## Po1 Sb2 Te2 [R-3m, #166]
r2SCAN+D4 results
D_calc: 6.95 g cm⁻³
E_compound − E_competing phases: 19 meV per atom

## O4 Sn2 Ti1 [P4_2/mbc, #135]
r2SCAN+rVV10 results
D_calc: 5.47 g cm⁻³
E_compound − E_competing phases: 28 meV per atom
atomisation energy per atom: 5.58 eV per atom

## Ag1 Br6 K2 Pd1 [P2_1/c, #14]
r2SCAN+rVV10 results
D_calc: 4.55 g cm⁻³
E_compound − E_competing phases: 1 meV per atom
atomisation energy per atom: 2.88 eV per atom
electronic DOS g(EF): 0.19 per eV per atom

## La3 Sb5 Ta1 [P6_3/mcm, #193]
r2SCAN results
D_calc: 7.94 g cm⁻³
E_compound − E_competing phases: 53 meV per atom
atomisation energy per atom: 4.64 eV per atom
electronic DOS g(EF): 0.27 per eV per atom

## Ba3Rh4Sn4 [I-43m]
PBE results
D_calc: 7.51 g cm⁻³
E_compound − E_competing phases: -40 meV per atom
atomisation energy per atom: 4.35 eV per atom
electronic DOS g(EF): 0.57 per eV per atom

## Cl1 Cr1 Se1 [I4_1md, #109]
r2SCAN results
D_calc: 4.21 g cm⁻³
atomisation energy per atom: 3.59 eV per atom

## Pb1 Rh2 Sm2 [P4/mbm, #127]
r2SCAN results
D_calc: 10.65 g cm⁻³
electronic DOS g(EF): 0.634 per eV per atom

## Al1 Co2 Sc1 [Fm-3m, #225]
PBE results
D_calc: 5.93 g cm⁻³
atomisation energy per atom: 4.90 eV per atom
electronic DOS g(EF): 0.13 per eV per atom

## Co2 F10 Mn3 [C2, #5]
r2SCAN+U results
D_calc: 4.22 g cm⁻³
E_compound − E_competing phases: 19 meV per atom

## RbYbBr3 [Pnma]
PBE results
D_calc: 4.53 g cm⁻³
E_compound − E_competing phases: -9 meV per atom
atomisation energy per atom: 3.20 eV per atom

## CrTe2 [Pnnm]
r2SCAN results
D_calc: 6.67 g cm⁻³
E_compound − E_competing phases: 39 meV per atom
atomisation energy per atom: 3.02 eV per atom
electronic DOS g(EF): 0.39 per eV per atom

## HfNi3H4 [R3m]
r2SCAN results
D_calc: 9.33 g cm⁻³
E_compound − E_competing phases: 56 meV per atom
atomisation energy per atom: 3.93 eV per atom
electronic DOS g(EF): 0.12 per eV per atom

## CoIBr [I212121]
r2SCAN results
D_calc: 4.39 g cm⁻³
atomisation energy per atom: 2.90 eV per atom

## Ba1 Fe2 La1 O6 [P4/mmm, #123]
r2SCAN+U results
D_calc: 6.59 g cm⁻³
E_compound − E_competing phases: 4 meV per atom
electronic DOS g(EF): 0.10 per eV per atom

## Cu1 Fr2 S4 V1 [Fddd, #70]
r2SCAN+rVV10 results
D_calc: 4.80 g cm⁻³
E_compound − E_competing phases: -50 meV per atom

## Ba1 C2 Ca1 O6 [P-1, #2]
r2SCAN results
D_calc: 3.50 g cm⁻³
E_compound − E_competing phases: 13 meV per atom
atomisation energy per atom: 6.07 eV per atom
experiment: Ba1 C2 Ca1 O6 (barytocalcite, P21/m): density 3.65 g/cm³

## O14 S3 V2 [C2, #5]
r2SCAN+U+rVV10 results
D_calc: 2.83 g cm⁻³
E_compound − E_competing phases: 3 meV per atom

## H1 Mn1 Ni1 O3 [Cmc2_1, #36]
r2SCAN+U results
D_calc: 4.88 g cm⁻³
E_compound − E_competing phases: -9 meV per atom

## Mn5 P2 Se2 [P-4m2, #115]
r2SCAN results
D_calc: 4.31 g cm⁻³
atomisation energy per atom: 3.79 eV per atom

## K1 O8 S2 Y1 [P-3m1, #164]
r2SCAN results
D_calc: 2.75 g cm⁻³
atomisation energy per atom: 5.01 eV per atom

## Ba3 Mg1 O8 Si2 [P-3m1, #164]
r2SCAN results
D_calc: 5.18 g cm⁻³
E_compound − E_competing phases: 5 meV per atom
atomisation energy per atom: 6.07 eV per atom

## Ni2CoTeO6 [R-3]
r2SCAN results
D_calc: 6.36 g cm⁻³
atomisation energy per atom: 4.50 eV per atom

## Ag1 Au1 In2 Se4 [Pc, #7]
r2SCAN+rVV10 results
D_calc: 6.51 g cm⁻³
E_compound − E_competing phases: 46 meV per atom
atomisation energy per atom: 3.31 eV per atom

## LiCu2AlP2 [Ibam]
vdW-DF3-opt2 results
D_calc: 3.49 g cm⁻³